First-principles data

HISS gives Co_Hf in monoclinic HfO2 [P21/c] (N↑ − N↓ equivalent to 3 μB at q = +2 and 2 μB at q = +1, higher-lying local minimum at q = +1) (remark: the same atoms are lower as another defect; the spin is unsure; a lower electronic state was found; the host also self-traps holes; such values missed their lab check) a vertical photoionisation energy for hole release from charge state +2 of 2.11 eV.